| crystal | symmetry | case | theory | remark | result |
|---|---|---|---|---|---|
| Ir2RhAl8 | - | (001) film, about 11 Å thick (on the ordered crystal's own axes), with Pt for the outermost Al | SG4 | - | N(E) within ~0.2 eV of EF 0.529 states/eV per atom |
| L10 AuCu(101) surface | - | 15.5-Å-thick slab | r2SCAN meta-GGA | doubtful | N(E) within ~0.2 eV of EF 0.286 states/eV per atom |
| InIr(100) surface | C2/m, monoclinic | 6.5-Å-thick slab | MS-PBEl | doubtful: the cells may differ in a second way, such as a distortion that only some of them made, so their differences needn't come from the stated change | N(E) within ~0.2 eV of EF 0.626 states/eV per atom |
| platinum monoboride (PtB) | P-3m1, trigonal | (11-20) surface, 6.1-Å-thick slab | HISS+SOC | - | N(E) within ~0.2 eV of EF 0.171 states/eV per atom |
| Ca2Pd6Sb(100) surface | C2/m, monoclinic | 14.2-Å-thick slab | HSE06 hybrid DFT | - | N(E) within ~0.2 eV of EF 0.393 states/eV per atom |
| Sc4C2SbTe | P-6m2 | (11-20) surface, 5.2 Å film | r2SCAN+SOC | - | N(E) within ~0.2 eV of EF 0.422 states/eV per atom |
| Fe2Ge | - | film with its surfaces parallel to the (10-10) planes, thickness ≈ 11 Å, Pt substituted for the outermost Fe | DFT (PBEsol) | - | N(E) within ~0.2 eV of EF 0.760 states/eV per atom; near-EF spin polarization -57.81 %; largest on-site spin moment 2.483 Bohr magnetons |
| Ca2Fe2Ge2N(010) surface | C2/m, monoclinic | 3.9-Å-thick slab | r2SCAN+rVV10 | - | N(E) within ~0.2 eV of EF 0.580 states/eV per atom |
| BiC2GeTi4(11-20) surface | P-6m2, hexagonal | 7.9-Å-thick slab | r2SCAN meta-GGA | doubtful | N(E) within ~0.2 eV of EF 0.546 states/eV per atom |
| Ag2Au4Pd5(100) surface | P-1, triclinic | 14.3-Å-thick slab | r2SCAN meta-GGA | - | N(E) within ~0.2 eV of EF 0.437 states/eV per atom |
| BaCaPt(101) surface | P4/nmm, tetragonal | 12.2-Å-thick slab | r2SCAN+SOC | doubtful | N(E) within ~0.2 eV of EF 0.466 states/eV per atom |
| LaMg8(110) surface | I4/mmm, tetragonal | 6.8-Å-thick slab | r2SCAN+SOC | - | N(E) within ~0.2 eV of EF 0.527 states/eV per atom |
| Rh3Ta | P6_3/mmc, hexagonal | - | optB88-vdW | - | N(E) within ~0.2 eV of EF 0.636 states/eV per atom |
| C5Ta3V2(100) surface | C2/m, monoclinic | 4.4-Å-thick slab | DFT (PBEsol) | - | N(E) within ~0.2 eV of EF 0.571 states/eV per atom |
| AuCaSnY | F-43m, cubic | - | r2SCAN meta-GGA | - | N(E) within ~0.2 eV of EF 0.346 states/eV per atom; avg. Fermi velocity vF 5.002 10⁵ m/s |
| NiZn4Zr5(110) surface | P4/mmm, tetragonal | 9.2-Å-thick slab | r2SCAN meta-GGA | - | N(E) within ~0.2 eV of EF 0.951 states/eV per atom |
| LiLaSn2 | Cmcm | - | r2SCAN+SOC | - | N(E) within ~0.2 eV of EF 0.280 states/eV per atom |
| GeSi2Ti6 | P-62m, hexagonal | - | r2SCAN meta-GGA | - | N(E) within ~0.2 eV of EF 0.569 states/eV per atom |
| Au4Cu4Ge(001) surface | I4/mmm, tetragonal | 3.8-Å-thick slab | rev-vdW-DF2 | doubtful | N(E) within ~0.2 eV of EF 0.444 states/eV per atom |
| Pt2Ni3 | I4/mmm | - | r2SCAN+rVV10 | - | N(E) within ~0.2 eV of EF 1.149 states/eV per atom; near-EF spin polarization -69.25 %; largest on-site spin moment 0.872 Bohr magnetons |
| Au2CaMg4(001) surface | P4_2/mnm, tetragonal | 11.1-Å-thick slab | HSE06 hybrid DFT | doubtful | N(E) within ~0.2 eV of EF 0.397 states/eV per atom |
| HfInNb(110) surface | I4mm, tetragonal | 12.5-Å-thick slab | r2SCAN+D3(BJ) | - | N(E) within ~0.2 eV of EF 1.291 states/eV per atom |
| CaGa2Ge2Sr2(010) surface | Immm, orthorhombic | 4.6-Å-thick slab | optB88-vdW | - | N(E) within ~0.2 eV of EF 0.914 states/eV per atom |
| Ir5Rh4 | I4/mmm, tetragonal | - | HSEsol | - | N(E) within ~0.2 eV of EF 0.765 states/eV per atom |